Computed values

amorphous In-Zn oxide (In:Zn = 1:3), O atom (bonded to 2 In and 3 Zn; 2.82 Å from the defect) at interstitial H (charge -1; as H on metal; nearest metals Zn at 1.8 Å, Zn at 1.9 Å, In at 2.1 Å, Zn at 2.9 Å and Zn at 3.0 Å)
functional: DFT (r2SCAN)
remark: not checked against measurements; a learned potential made the glass; usually not the lowest form at this charge; without the cell's charged background, about 0.2 eV higher per unit of positive charge; with the core hole its sign may differ
initial-state O 1s core-level binding energy shift relative to the O average in the defect-free film: 0.23 eV
change in the atom's initial-state O 1s binding energy on introducing the defect: -0.02 eV

amorphous 1:3:2 indium-gallium-zinc oxide, O atom (bonded to 1 In and 2 Ga at 1.81 to 2.09 Å), pristine structure from quench run 4
functional: LAK on r2SCAN geometries
remark: such values missed their lab check; a learned potential made the glass
¹⁷O C_Q: 5.54 MHz